Simulation summary

## monoclinic HfO2 (P21/c), complex formed by substitutional Nb on the Hf site and substitutional La on the Hf site, charge +2, spin 1, about C1 symmetry, nucleus: O with 1 O at 2.09 Å and 4 Hf at 2.20 to 2.51 Å, 8.06 Å from the atom with the most spin
r2SCAN on HSE06 geometries results
remark: in a test radical the isotropic part was over 25% off the all-electron value
¹⁷O isotropic hyperfine coupling constant: -47.5 MHz
axial component of the ¹⁷O hyperfine tensor, (A∥ − A_iso)/2: -37.0 MHz